| formula | space group | system | theory | remark | result |
|---|---|---|---|---|---|
| ZnEt2 adsorbed on hydroxylated monoclinic HfO2(-111), with 2.3 terminal OH, 2.3 bridging OH and 2.3 H2O per nm² | - | undissociated, 0.76 molecules/nm² | HSE06-D3//r²SCAN+rVV10 | not checked against measurements | adsorption energy (negative if bound) -1.06 eV |
| InEt3 adsorbed on bare Cu(111) | - | undissociated, 0.67 molecules/nm² | r²SCAN+rVV10 | this method missed its lab check; at best metastable, as a reacted form is lower in r2SCAN+rVV10 | adsorption energy (negative if bound) -1.53 eV |
| hexagonal lanthanum oxide | - | Si replacing O (Si_O), 2d position, mixed 4 La + 3 O coordination, mean bond length 2.60 Å | r²SCAN with HSE06 band edges | r2SCAN misplaces the host's 4f levels; the host's gap may be too narrow | transition level above valence band (+4/0) 3.74 eV; transition level below conduction band (+4/0) 1.54 eV; transition level above valence band (0/-2) 3.96 eV; transition level below conduction band (0/-2) 1.32 eV |
| dinickel silicide | #62 | 0.2 at.% Si-rich | RPBE + transition-state theory with r²SCAN vibrations | the same calculation in r2SCAN missed its lab check on diffusion in compounds; a lower path may exist | Arrhenius activation energy at 300 °C of the net-transport (not tracer) diffusivity of whole formula units (along b) 0.83 eV; log10 of the net-transport (not tracer) diffusivity of whole formula units in cm²/s at 100 °C (along b) -19.3; log10 of the net-transport (not tracer) diffusivity of whole formula units in cm²/s at 300 °C (along b) -14.8; log10 of the net-transport (not tracer) diffusivity of whole formula units in cm²/s at 400 °C (along b) -13.7 |
| vacancy-compensated Er-doped ZrO2 (monoclinic, P21/c) with 6.25% Er on cation sites and 1.56% vacancies on O sites | - | unstressed, disorder represented by a single Zr30Er2O63 quasirandom cell | r²SCAN+rVV10 | not checked against measurements | shortest edge of the pseudocubic cell 5.166 Å; middle edge of the pseudocubic cell 5.226 Å; longest edge of the pseudocubic cell 5.325 Å |
| Hf0.5Zr0.5O2, tetragonal, S.G. P42/nmc, 6.25% of cation sites occupied by Si | - | film constrained in plane to the (001) net of the polar phase, biaxially strained by -3%, own lowest-energy orientation, alloy modeled by one Hf15Zr15Si2O64 SQS | DFT-r2SCAN | not checked against measurements; the tetragonal cell is distorted, and is tetragonal only on average | shortest edge of the pseudocubic cell 4.883 Å; middle edge of the pseudocubic cell 5.160 Å; longest edge of the pseudocubic cell 5.286 Å |
| β-gallium oxide | - | C replacing O (C_O), charge +1, spin 1/2, on the O site with 3 Ga at a mean 1.87 Å, about Cs symmetry, nucleus: Ga with 5 O at 1.91 to 2.10 Å and 1 C at 2.27 Å, 2.27 Å from the atom with the most spin | DD-PBE0 on HSE06 geometries | this charge is never the stable one; the sign means little, as η is near 1 | quadrupole coupling eQVzz/h of ⁶⁹Ga 11.8 MHz |
| gaseous Ge(O)H2 | - | name: dihydridooxogermanium | CCSD(T)//ωB97X-D3(BJ) | not checked against measurements | vertical electron affinity 0.42 eV; adiabatic electron affinity 0.98 eV; anion vertical detachment energy 1.72 eV |
| the gas-phase reaction BMe(NH2)2 → BMe(NH2) + NH2 | - | - | a collision-limit estimate on PBE0-D3(BJ) | not checked against measurements | log10 of an upper bound on the high-pressure rate constant in s⁻¹ (200 °C) -38.3; log10 of an upper bound on the high-pressure rate constant in s⁻¹ (300 °C) -28.3; log10 of an upper bound on the high-pressure rate constant in s⁻¹ (400 °C) -21.3 |
| gas-phase reaction WBr3 → WBr2 + Br | - | - | r²SCAN+rVV10//PBE0-D3(BJ) | not checked against measurements; a ground state's spin is unsure | reaction enthalpy at 298 K 373.9 kJ/mol |
| Al(CH3)2Cl on mono-F-terminated Si(100)-2×1 (one F per dimer atom) | - | undissociated, 0.85 molecules/nm² | r²SCAN+rVV10 | not checked against measurements; counts from the monomer, though the vapour can be largely dimers; at best metastable, as a reacted form is lower in r2SCAN+rVV10 | adsorption energy (negative if bound) -0.92 eV |
| interstitial O in non-crystalline In2O3 | - | mean across sites | HSE06 (relaxed in HSE06) | a learned potential made the glass; not checked against measurements, and a related check on crystals missed; the RPA puts such levels lower in energy | transition level below conduction band (0/-2) 0.50 eV |
| P + Au system (two neutral atoms in free space) | - | most stable electronic state found, E = 0 for the dissociated atoms | scalar-relativistic CCSD(T) | not checked against measurements | interaction energy (0.5 Å apart) 1684.0 eV; interaction energy (0.6 Å apart) 938.1 eV; interaction energy (0.7 Å apart) 559.2 eV; interaction energy (0.8 Å apart) 345.5 eV; interaction energy (0.9 Å apart) 213.0 eV; interaction energy (1 Å apart) 131.3 eV |
| AbbA BccB-stacked parallel GaS bilayer | - | registry given bottom first, anions in caps, applied E_z = D/ε0 with z pointing up, frozen ions | r²SCAN+rVV10 | not checked against measurements | out-of-plane electronic polarizability per area over ε0 (slope of the potential step against the field) 12.41 Å |
| amorphous Ta2O5 with 4.7 OH per nm² | - | reaction O-H* + MoO2Cl2 → O-MoO2Cl* + HCl at a full inhibitor layer of butanethiol (bound by BuSH + OH* → C4H9S* + H2O; 3.1 per nm²), less one molecule per cell,, 1.27 nm² cell | optB88-vdW//r²SCAN+rVV10 | not checked against measurements; one patch of a glass that a learned potential made; the slab has a lower form | reaction energy (from the separated reactants to the adsorbed products) -0.73 eV |
| aqueous cleavage of the Si-H bond of Si-H at a corner of a ten-atom cage cut from silicon and capped with H, as on a (111) face (a cluster model of silicon) by HF | - | explicit solvation by 3 extra waters, 1 molar etchant, direct channel, not via an adduct | ωB97M-V/C-PCM//B3LYP-D4 | this method missed its lab check | Gibbs energy of the reactant complex relative to the separated reactants (25 °C) 37.8 kJ/mol; Gibbs energy of the transition state relative to the separated reactants (Si-F forms, Si-H breaks and 3 H transfers, 25 °C) 135.3 kJ/mol; Gibbs energy of the product complex relative to the separated reactants (25 °C) -15.4 kJ/mol |
| a free-standing (001) film of 8 cation layers cut from polar orthorhombic (Pca21) Hf0.5Zr0.5O2 | - | polar axis c, Hf and Zr in alternate planes, with 2 × (O replaced by 2 F) on each face per 26 Å² cell, faces named by its polarization as cut | r²SCAN on r²SCAN+rVV10 geometries | not checked against measurements | energy of the crystal that it was cut from relative to the bulk monoclinic (P21/c) phase 55.3 meV per cation |
| dissociation of MoO(NH2)Cl2* into MoOCl2* and NH2* on Mo/N-terminated β-Mo2N(001) | - | - | RPBE//rev-vdW-DF2 | - | activation barrier from the adsorbed reactant 1.31 eV |
| Ta(CH3)2NCl2_ad → Ta(CH3)2Cl2_ad + N_ad on TaN(10-11) (ε phase, N termination) | - | - | rev-vdW-DF2 | this method missed its lab check; a lower path, on which other bonds change too, may exist; the barrier may be too low, as DFT didn't follow the whole path | activation barrier from the adsorbed reactant 1.50 eV |
| alpha-alumina | - | Mg replacing Al (Mg_Al), direction-averaged, defect charge -1, carrier-phonon scattering not included | HSE06 (partly with r²SCAN force constants) + T-matrix and Boltzmann transport | the same calculation in r2SCAN missed its lab check on dopants that give free carriers; the defect's scattering is probably a little low | threshold defect concentration (lowering the lattice thermal conductivity at 300 K by 10%) 3.4e+20 cm⁻³ |
| 1,3-cyclohexadiene adsorbed on Ru(10-11) | - | 1.59 nm² cell, chd: 1,3-cyclohexadiene | rev-vdW-DF2 | - | work function (1.3 per nm²) 3.96 eV; mean Bader charge per adsorbate (1.3 per nm²) -0.49 e; work function (1.9 per nm²) 3.79 eV; mean Bader charge per adsorbate (1.9 per nm²) -0.47 e; work function (3.8 per nm²) 3.48 eV; mean Bader charge per adsorbate (3.8 per nm²) -0.44 e |
| zinc-blende Ge0.5Si0.5 | - | Mg replacing Ge (Mg_Ge), ordered approximant, net defect charge -2 e, 1×10²⁶ defects/m³, e-ph scattering omitted | r²SCAN + T-matrix and Boltzmann transport | this method missed its lab check on dopants that give free carriers; the change in the bonds probably reaches beyond the atoms calculated; the real, disordered material conducts heat much less well | mean phonon-defect scattering rate from the force-constant change alone (0.5 THz) 0.027 ns⁻¹; mean phonon-defect scattering rate from the force-constant change alone (1 THz) 0.47 ns⁻¹; mean phonon-defect scattering rate from the force-constant change alone (1.5 THz) 3.2 ns⁻¹; mean phonon-defect scattering rate from the force-constant change alone (2 THz) 39 ns⁻¹; mean phonon-defect scattering rate from the force-constant change alone (3 THz) 120 ns⁻¹; mean phonon-defect scattering rate from the force-constant change alone (4 THz) 76 ns⁻¹ |
| gas-phase dissociation TaCl(OMe) → Ta(OMe) + Cl | - | - | ωB97M-V//ωB97X-D3(BJ) | not checked against measurements; a ground state's spin is unsure; spin-contaminated | bond dissociation energy at 0 K 5.42 eV |
| HfO2, tetragonal, S.G. P42/nmc, cation sites 12.5% Ga and 12.5% Ta | - | unstressed, disorder represented by a single Hf24Ga4Ta4O64 quasirandom cell | HSE06 on r²SCAN+rVV10 geometries | the same calculation in r2SCAN+rVV10 missed its lab check; the tetragonal cell is distorted, and is tetragonal only on average | energy relative to the polar Pca21 phase -8.9 meV per formula unit |